Relaxed structures from a DFT study of the gas-phase insertion MoOCl3 + SiF2 → MoO(SiClF2)Cl2

They can include metastable forms and fragments. Learned potentials proposed many of the starting structures.

A free molecule (3 Cl, 2 F, 1 Mo, 1 O and 1 Si atoms, doublet), relaxed in ωB97X-D3(BJ):
8
pbc="F F F"
Mo 1.156 0.216 -0.772
Cl 2.395 -1.136 0.523
Cl 1.078 2.438 -0.462
F -2.177 0.52 -0.253
Si -0.962 -0.24 0.423
F -1.314 -1.786 0.399
Cl -0.804 0.362 2.35
O 0.627 -0.375 -2.208

An intermediate (3 Cl, 2 F, 1 Mo, 1 O and 1 Si atoms, doublet), relaxed in ωB97X-D3(BJ):
8
pbc="F F F"
Mo 0.637 -0.777 -0.457
Cl 0.948 0.954 1.454
Cl 1.819 -2.221 0.87
Cl -0.956 -2.211 -1.174
O 1.373 -0.194 -1.797
F -2.071 0.938 1.246
Si -0.836 1.044 0.268
F -0.913 2.467 -0.41

The reactants' complex (3 Cl, 2 F, 1 Mo, 1 O and 1 Si atoms, doublet), relaxed in ωB97X-D3(BJ):
8
pbc="F F F"
Mo 0.693 -0.44 0.351
Cl 1.521 0.389 2.285
Cl 1.184 -2.569 0.924
Cl -1.437 -1.178 -0.436
O 1.703 -0.126 -0.882
F -0.518 1.326 0.379
Si -1.974 1.233 -0.616
F -1.173 1.365 -2.005
